α-cristobalite SiO2(101) with 4.9 Q³ silanols/nm², C atom (in a molecule with no bond to the surface; bonded to 2 H and 2 C) of intact adsorbed (3-aminopropyl)triethoxysilane, 0.61 nm⁻² coverage
functional: HSE06 ΔSCF on r²SCAN+rVV10 geometries
remark: its lab check passed, but had no case like this
C 1s binding energy (referenced to the vacuum level of the adsorbate-free surface, calibrated to one measured line): 290.67 eV